DFT (PBE) run on CaZn2P2 (P-3m1), at 5 GPa finished: calculated band gap = 0.75 eV
DFT (PBEsol) run on rock-salt SrSe finished: calculated band gap = 2.04 eV; vs experimental value: optical gap 3.73 eV (NaCl type, 300 K, absorption edge)
HSE06 hybrid DFT run on LiScS2 (R-3m, no. 166), at 2 GPa finished: calculated band gap = 2.35 eV
GW (G₀W₀@PBEsol) run on cristobalite-type BAsO4 (I-4, no. 82), +1% isotropic strain within the (001) plane finished: calculated band gap = 7.68 eV
DFT (PBEsol) run on β-Mg2Si (remark: doubtful: the gap is so narrow that the bands may be crossed or inverted) finished: calculated band gap = 0.11 eV; vs experimental value: band gap 0.77 eV (antifluorite, 0 K)
WC run on AlSb (F-43m, no. 216) finished: calculated band gap = 1.13 eV; vs experimental value: band gap 1.63 eV (300 K)
GW (G₀W₀@PBEsol) run on AlBN2 (R3m, no. 160) finished: calculated band gap = 4.35 eV
LDA (VWN) run on Sr5CaN2Bi2 (I4/mmm, no. 139) (remark: doubtful: the gap is so narrow that the bands may be crossed or inverted) finished: calculated band gap = 0.13 eV
GW (G₀W₀@PBE) run on GaAlN2 (R-3m) finished: calculated band gap = 3.67 eV
GW (G₀W₀@PBEsol) run on B3N2P (I-4m2, no. 119), +2% isotropic strain within the (100) plane finished: calculated band gap = 1.84 eV
B3LYP run on B1 NaF, at 1.5 GPa finished: calculated band gap = 8.86 eV; vs experimental value: NaF (Fm-3m) at ambient pressure: band gap 11.5 eV (approximate)
GFN1-xTB (tight binding) run on zinc-blende Si0.5Ge0.5 (F-43m, no. 216), +1% biaxial strain parallel to (001), zero out-of-plane strain finished: calculated band gap = 0.33 eV; vs experimental value: Si0.5Ge0.5 (alloy, amorphous): optical gap 1.45 eV (film, hydrogenated a-Si,Ge:H, about 50 at.% Ge, glow discharge, Tauc plot)